Calculated properties

| formula | space group | system | functional | unit-cell parameter a [Å] | cell length b [Å] | c-axis lattice parameter [Å] | density [g/cm3] | average nearest-neighbor distance ⟨dNN⟩ [Å] | shortest Sn nearest-neighbour distance [Å] |
|---|---|---|---|---|---|---|---|---|---|
| SnSi3CGe3 | Cm | under uniaxial strain of -0.75% in the [010] direction | PBE | 12.74 | 3.761 | 6.813 | 4.469 | 2.217 | 2.263 |